DFT results

[DFT-PBEsol] SrCo2Al9 in P6/mmm, Pt substituting for Co, 1 in 4: substitution energy = -0.50 eV
[DFT-r2SCAN] rhombohedral Cu2Ag3 in R-3m, Pt_Ag (next to 12 Ag), sublattice concentration 1/21: substitution energy = -0.24 eV